Calculated properties

Y8P4Se3 (space group C2/m, no. 12), neutral P vacancy (V_P) (site 3 of 3), 30-atom cell by DFT-r2SCAN -> density of states within about 0.4 eV of the Fermi level 0.402 states/eV per atom
Ti2NiB2 (space group P4/mbm, no. 127), Cu-on-Ni substitution (Cu_Ni), 1 in 8 by DFT-PBEsol -> density of states within about 0.4 eV of the Fermi level 0.623 states/eV per atom
Pd4Pt2AlIn (space group I4/mmm) by SCAN+rVV10 -> energy of formation -0.57 eV per atom
GeSi11 (space group C222) by CAM-B3LYP -> calculated widest gap near the Fermi level 4.072 eV, calculated gap between filled and empty levels 4.072 eV
In2Ga4As5Sb (space group Pm, no. 6), neutral As vacancy (V_As) (site 2 of 5), 48-atom cell, from the pure elements by PET-OMAD-S (machine-learned potential) -> defect formation energy 2.20 eV
YGe2NbO6 (space group Amm2, no. 38), (010)-oriented surface, 12.4 Å film by DFT-PBEsol -> surface energy 0.58 J/m²
La2LuScO6 (space group P-6m2, no. 187), (11-20)-oriented surface, 7.5 Å film by HISS -> electron affinity 1.20 eV
ordered Cs0.5NaLi1.5Bi (space group P3m1, no. 156) by DFT-PBEsol -> density 4.041 g/cm³, mean distance to the nearest neighbour 3.033 Å, lattice constant a 5.108 Å, lattice constant c 11.23 Å, mean distance from Na to its 6 nearest neighbours 3.164 Å, mean distance from Li to its 6 nearest neighbours 3.062 Å
Ta8Cr15Mo (space group R-3m) by DFT-r2SCAN -> density of states within about 0.4 eV of the Fermi level 0.959 states/eV per atom
CeTiGe (space group P4/nmm), (100) surface, 8.0 Å film by PBEsol+SOC -> net moment 0.30 μB per atom
CsHg2GaSe4 (space group I222, no. 23), (100)-oriented surface, 13.3 Å film by MS0 -> electron affinity 3.35 eV
WSnS2Se2 (space group Cm, no. 8) by HISS -> density of states within about 0.2 eV of the Fermi level 0.244 states/eV per atom
CoNi6Sb (space group P4/mmm, no. 123), neutral Ni vacancy (V_Ni) (next to 4 Co and 8 Ni), 32-atom cell, from the pure elements by PET-OMat-S (machine-learned potential) -> defect formation energy 1.76 eV
PdNi2Sn4 (space group C2/m), (001) surface, 10.1 Å film by DFT-PBEsol -> density of states within about 0.2 eV of the Fermi level 0.577 states/eV per atom
ordered Mg0.5Hg0.5Se (space group Pmn21, no. 31), Sb-on-Se substitution (Sb_Se) (next to 1 Hg and 3 Mg), 1 in 16 by vdW-DF -> calculated widest gap near the Fermi level 0.532 eV, calculated gap between filled and empty levels 0.000 eV
Zr4Zn2S (space group C2/m), (100) surface, 13.3 Å film by DFT-r2SCAN -> surface energy 1.93 J/m²
Na3Ba3As2Bi (space group P-62m), (10-10) surface, 21.2 Å film by DFT-r2SCAN -> surface energy 0.55 J/m²
Zr2Ti3Ni2 (space group C2/m, no. 12), Au-on-Ni substitution (Au_Ni), 1 in 8 by DFT-r2SCAN -> substitution energy -0.02 eV
Na5HCl2F2 (space group C2/m, no. 12) by vdW-DF2 (remark: doubtful: it includes the strain energy of another functional's geometry) -> energy of formation -2.12 eV per atom
Na2CdGeO4 (space group I-4, no. 82) by OFR2 (remark: doubtful: it includes the strain energy of another functional's geometry) -> energy of formation -1.63 eV per atom
Hf3S3Se2Te (space group P3m1, no. 156), neutral Hf vacancy (V_Hf) (next to 3 S), 36-atom cell by r2SCAN+D3(BJ) -> density of states within about 0.4 eV of the Fermi level 0.112 states/eV per atom
BaAlAsPO8 (space group P3m1, no. 156) by MACE-MPA-0 (machine-learned potential) -> shear modulus (Hill average) 36.10 GPa, Young's modulus (Hill average) 93.03 GPa, highest zone-centre vibration of the computed cell 948.8 cm⁻¹, Poisson's ratio (Hill average) 0.288, longitudinal speed of sound in a polycrystal 5.724 km/s, transverse speed of sound in a polycrystal 3.121 km/s
Cd4Hg3SeTe6 (space group P1, no. 1) by DFT-r2SCAN -> calculated widest gap near the Fermi level 0.247 eV, calculated gap between filled and empty levels 0.247 eV
YInSe2 (space group R-3m), neutral H interstitial, 28-atom cell, from the pure elements by vdW-DF2 (remark: doubtful: it includes the strain energy of another functional's geometry) -> defect formation energy 1.47 eV
TiNiAl6 (space group C2, no. 5) by BLYP -> calculated band gap 0.00 eV
TiV2Se6 (space group C2/m) by r2SCAN+D3(BJ) (remark: doubtful: it includes the strain energy of another functional's geometry) -> energy of formation -0.98 eV per atom
NaMoF6 (space group Fm-3m), (001) surface, 4.2 Å film by SOGGA -> net moment 0.12 μB per atom
Mg2Pd (space group I4/mcm, no. 140), (101)-oriented surface, 8.4 Å film by DFT-HSE06 -> density of states within about 0.2 eV of the Fermi level 0.302 states/eV per atom
CoSn8 (space group P-62m, no. 189) by DFT-HSE06 -> density of states within about 0.2 eV of the Fermi level 0.434 states/eV per atom
ZrNiCuAl (space group P-6m2, no. 187) by DFT-HSE06 -> density of states within about 0.4 eV of the Fermi level 0.444 states/eV per atom
Sc6ZrS8 (space group Fm-3m, no. 225), neutral interstitial N (N_i), 30-atom cell by DFT-HSE06 -> density of states within about 0.4 eV of the Fermi level 0.332 states/eV per atom
U2Ni2In (space group P4/mbm, no. 127) by DFT-HSE06 -> density of states within about 0.2 eV of the Fermi level 0.535 states/eV per atom, spin polarisation near the Fermi level 26.09 %, largest spin moment on one atom 1.927 μB